Computed values

formula	space group	case	functional	defect's formation energy in mid-gap, under the growth that favours it [eV]
Cd1 Ga1 Li1 S3	Cc	P atom occupying a S lattice site	the study of a defect (r2SCAN+rVV10, against HSE06's band edges)	1.03
LiAl2AsS2	I-4m2	Ge on As's site	the study of a defect (r2SCAN+rVV10, against HSE06's band edges)	1.06
BaAg2SiSe4	Ama2	interstitial H	the study of a defect (r2SCAN+rVV10, against HSE06's band edges)	0.84
Se8S	C2	interstitial H	the study of a defect (r2SCAN+rVV10, against HSE06's band edges)	1.64